Computed values

crystal & symmetry & functional & result \\
\hline
Zn$_{3}$Cu$_{2}$Ni$_{4}$ & C2/m & DFT (r2SCAN) & copper electric field gradient (V$_{zz}$) -2.37 ×10²¹ V/m²; Cu quadrupolar asymmetry parameter η$_{Q}$ 0.71; Cu NQCC (absolute value) 12.6 MHz; highest Cu NQR frequency 6.80 MHz \\
ZnNi$_{4}$Sc$_{3}$ & R$\bar{3}$m & DFT (r2SCAN) & intraband plasma frequency 5.18 eV; v$_{F}$,rms 4.75 ×10⁵ m/s; interconnect figure of merit ρλ 9.13 ×10⁻¹⁶ Ω m²; smallest principal plasma frequency 5.10 eV; maximum plasma frequency 5.33 eV; ρ × λ (best axis) 8.81 ×10⁻¹⁶ Ω m² \\